Calculated properties

According to r²SCAN + spin-orbit coupling, GdZnAsO in P4/nmm has an orbital moments (spins along c, Gd) of 0.019 μB and an orbital moments (spins along a, Gd) of 0.017 μB.
At the r²SCAN + spin-orbit coupling level, TlBiMnF6 in P-31c shows an orbital moments (spins along c, Mn) of 0.003 μB and an orbital moments (spins along [1 −1 0], Mn) of 0.004 μB.
At the r²SCAN + spin-orbit coupling level, YCoRh in Imma shows an orbital moments (spins along c, Y) of -0.010 μB, an orbital moments (spins along c, Rh) of 0.026 μB, an orbital moments (spins along a, Y) of -0.009 μB and an orbital moments (spins along a, Rh) of 0.037 μB.
At the r²SCAN + spin-orbit coupling level, FeNi$_5$Sb in P4/mmm shows an orbital moments (spins along c, Fe) of 0.052 μB and an orbital moments (spins along a, Fe) of 0.048 μB.
At the r²SCAN + spin-orbit coupling level, Mg2Fe3Sb in R-3m shows an orbital moments (spins along c, Fe) of 0.057 μB and an orbital moments (spins along a, Fe) of 0.079 μB.
At the r²SCAN + spin-orbit coupling level, FeCo3Ge in Cmcm shows an orbital moments (spins along c, Fe) of 0.048 μB and an orbital moments (spins along a, Fe) of 0.048 μB.
At the r²SCAN + spin-orbit coupling level, NiRh$_4$Ir in C2/c shows an orbital moments (spins along [1 0 0.72], Ni) of 0.061 μB, an orbital moments (spins along [1 0 0.72], Ir) of -0.017 μB and an orbital moments (spins along b, Ir) of -0.003 μB.
At the r²SCAN + spin-orbit coupling level, Mn$_2$Pt$_9$Bi in P4/mmm shows an orbital moments (spins along c, Mn) of 0.020 μB, an orbital moments (spins along c, Bi) of -0.006 μB, an orbital moments (spins along [110], Mn) of 0.022 μB and an orbital moments (spins along [110], Bi) of 0.003 μB.
At the r²SCAN + spin-orbit coupling level, K$_2$CeMnO$_4$ in P2/m shows an orbital moments (spins along [1 0 −0.22], Mn) of 0.001 μB and an orbital moments (spins along b, Mn) of 0.003 μB.
At the r²SCAN + spin-orbit coupling level, MnAu$_2$Zn$_5$ in I4/mmm shows an orbital moments (spins along c, Mn) of 0.018 μB, an orbital moments (spins along a, Mn) of 0.009 μB and an orbital moments (spins along a, Au) of 0.009 μB.
According to r²SCAN + spin-orbit coupling, Fe3Pt in R-3m has an orbital moments (spins along c, Fe) of 0.065 μB, an orbital moments (spins along a, Fe) of 0.061 μB and an orbital moments (spins along a, Pt) of 0.088 μB.
According to r²SCAN + spin-orbit coupling, Sc$_5$Co$_2$RhIn$_2$ in P4/mbm has an orbital moments (spins along c, Co) of 0.027 μB.
At the r²SCAN + spin-orbit coupling level, MnRu$_4$Al$_5$ in P4/mmm shows an orbital moments (spins along c, Mn) of 0.017 μB and an orbital moments (spins along a, Mn) of 0.020 μB.
According to r²SCAN + spin-orbit coupling, Ni$_2$CrSe$_6$ in C2/m has an orbital moments (spins along b, Cr) of -0.015 μB, an orbital moments (spins along [0.76 0 1], Ni) of 0.004 μB and an orbital moments (spins along [0.76 0 1], Cr) of -0.004 μB.
According to r²SCAN + spin-orbit coupling, FePdSi in P4/nmm has an orbital moments (spins along c, Fe) of 0.046 μB and an orbital moments (spins along a, Fe) of 0.047 μB.
According to r²SCAN + spin-orbit coupling, MgTi2S4 in C2/m has an orbital moments (spins along [−0.02 0 1], Ti) of -0.017 μB.